Crystal  Space group  Theory  Formation energy from the elements [eV/atom]
orthorhombic Ca$_{2}$Ga$_{2}$O$_{5}$  Pbca  DFT-r2SCAN  -2.64